Task: estimate the r2SCAN+rVV10 result for an inhibitor layer of CF3C2H4SH (bound by CF3C2H4SH → C3H4SF3* + ½ H2) on TiN (100), bare (1.78 nm² of surface per supercell) (remark: this method missed its lab check on layers' densities and losses; its electronic state is in doubt; the full layer is bonded otherwise than a lone molecule).
Answer: maximum coverage before sites run out or added molecules gain over 0.7 eV less than the first 5.6 molecules per nm²

Task: estimate the ωB97M-V//r2SCAN+rVV10 result for an inhibitor layer of FC6H4NH2 (bound by FC6H4NH2 + OH* → C6H5NF* + H2O) on amorphous HfO2 surface bearing 6.7 OH groups per nm² (1.19 nm² of surface per supercell) (remark: r2SCAN+rVV10 missed its lab check on layers' densities and losses; one patch of a glass that a learned potential made).
Answer: maximum coverage before sites run out or added molecules gain over 0.5 eV less than the first 4.2 molecules per nm²

Q: What does r2SCAN+rVV10 give for an inhibitor layer of isopropanol (bound by iPrOH → C3H7O* + ½ H2) on clean (111) surface of copper (1.48 nm² of surface per supercell) (remark: this method missed its lab check on layers' densities and losses)?
A: The maximum coverage before sites run out or added molecules gain over 0.5 eV less than the first is 3.4 molecules per nm².

Q: What does optB88-vdW//r2SCAN+rVV10 give for an inhibitor layer of bis(dimethylamino)dimethylsilane (bound by SiMe2(NMe2)2 + H* → SiC4H12N* + C2H7N) on wurtzite CoO(0001) with 5.7 bridging OH per nm² (a model of cobalt's native oxide) (1.40 nm² cell) (remark: r2SCAN+rVV10 missed its lab check on layers' densities and losses; this form may be reached only by further steps; this method nearly closes the oxide's gap)?
A: The maximum coverage before sites run out or added molecules gain over 0.5 eV less than the first is 2.8 molecules per nm².

Task: estimate the HSE06-D3(BJ)//r2SCAN+rVV10 result for an inhibitor layer of (dimethylamino)trimethylsilane (bound by SiMe3(NMe2) + H* → SiC3H9* + C2H7N) on Si0.5Ge0.5(100) with Si-OH and Ge-H on every dimer, zigzagging between the two sides of the row (1.22 nm² of surface per supercell) (remark: r2SCAN+rVV10 missed its lab check on layers' densities and losses).
Answer: maximum coverage before sites run out or added molecules gain over 0.5 eV less than the first 3.3 molecules per nm²

Q: What does rev-vdW-DF2//r2SCAN+rVV10 give for an inhibitor layer of butanethiol (bound by BuSH → C4H9S* + ½ H2) on Ru(0001), with a full layer of H in fcc hollows (1.57 nm² cell) (remark: r2SCAN+rVV10 missed its lab check on layers' densities and losses; the full layer is unfavourable at 200 °C and 100 Pa; this layer may not form)?
A: The maximum coverage before sites run out or added molecules gain over 0.5 eV less than the first is 5.1 molecules per nm².